First-principles data

| Formula | Space group | Case | Method | Remark | Result | observed |
|---|---|---|---|---|---|---|
| NpCuS2 | P2_1/c, no. 14 | - | HSE06 | - | calculated band gap 1.43 eV | - |
| ZnBa2As2 | Ibam, no. 72 | - | r2SCAN+rVV10 | - | magnetic moment 0.00 μB per atom | - |
| ZnSnB2O6 | R-3, no. 148 | - | HSE06 | - | formation energy -2.08 eV per atom | - |
| Al2CuAsSe2 | I-4m2, no. 119 | - | HSE06 | - | volume 22.3 Å³ per atom | - |
| Cu3Pd4 | C2/m, no. 12 | (31-1)-oriented surface | r2SCAN | - | surface energy 1.52 J/m² | - |
| silver tetrafluoroaurate (AgAuF4) | I4/mcm, no. 140 | - | PBE0 | - | magnetic moment 0.00 μB per atom | - |
| orthorhombic perovskite calcium hafnate | - | - | r2SCAN | - | lattice thermal conductivity in its best direction at 300 K by the Boltzmann equation in r2SCAN 5.26 W/(m K) | - |
| Li2Cu5Si4O14 | P-1 | - | r2SCAN+U | with a line 93% as strong at 983 cm⁻¹ | frequency of the strongest infrared line 902 cm⁻¹ | - |
| Al3Pt4La2 | Cmce, no. 64 | - | r2SCAN | - | density 11.02 g/cm³; energy above competing phases 56 meV/atom; cohesive energy 5.76 eV/atom; states at Fermi level 0.47 per eV per atom | - |
| calcium orthostannate (Ca2SnO4) | Pbam, no. 55 | - | an optimally tuned hybrid with spin-orbit coupling | - | calculated band gap 5.33 eV | band gap 5.05 eV |
| NiAs-type SnIr | - | (20-21)-oriented surface | r2SCAN | - | work function 4.44 eV | - |
| GaInAg2O4 | C2/m, no. 12 | wavelength: 355, thickness: 2000, diameter: 80, bias: 5, gap: HSE06, bands: semilocal | AMSET (on r2SCAN's bands) | - | mobility of electrons in the photodiode 246.3 cm²/(V s); mobility of holes in the photodiode 23.9 cm²/(V s) | - |